* α-cristobalite SiO2(101) surface with 4.9 single silanol groups per nm², C atom (in C13H17Hf; bonded to 3 C and Hf; one of 2 alike) of the adsorbed product of the step O-H* + Hf(MeCp)2Me(OMe) → O-Hf(MeCp)2Me* + MeOH, coverage 0.61 per nm²: PBEsol ΔSCF on r2SCAN+rVV10 geometries (remark: not checked against measurements; the product may have lower forms) core-level C 1s binding-energy shift (relative to C bonded to 3 C and Hf in gaseous Hf(MeCp)2Me(OMe)) 0.22 eV